Simulation summary

- o-hafnium(IV) oxide in Pca2_1, La_{Hf}-La_{Hf}, charge -1, spin 1/2, about C1 symmetry, nucleus: Hf with 7 O at 2.03 to 2.23 Å, 2.23 Å from the atom with the most spin: PBEsol on HSE06 geometries (remark: this charge is never the stable one; the defect's images may have set the spin's place; the electron may be partly the host's own; the isotropic part lacks core polarization) isotropic hyperfine coupling constant of ¹⁷⁷Hf -6.94 MHz, dipolar ¹⁷⁷Hf hyperfine coupling constant T (A∥ = a_iso + 2T) 0.35 MHz